At the DFT-r2SCAN level, rhombohedral cesium indium oxide CsInO2 (R-3m, rhombohedral) shows a minimum optical phonon frequency ω_min at the Γ point (imaginary modes negative) of 58.98 cm^-1, a Tr(κ_L)/3 at 300 K of 6.115 W/(m K), a κ_L (⊥ c, 300 K) of 7.093 W/(m K), a c-axis lattice thermal conductivity at 300 K of 4.160 W/(m K) and an isotropic average of the lattice thermal conductivity tensor at 300 K in the absence of isotopic disorder of 6.117 W/(m K).
At the DFT-r2SCAN level, monoclinic CaLaZnTaO6 (Cm, monoclinic) shows a minimum optical phonon frequency ω_min at the Γ point (imaginary modes negative) of 65.28 cm^-1, a one-third of the trace of the high-frequency dielectric tensor of 4.476 and a zero-frequency electronic refractive index (directional average) of 2.116.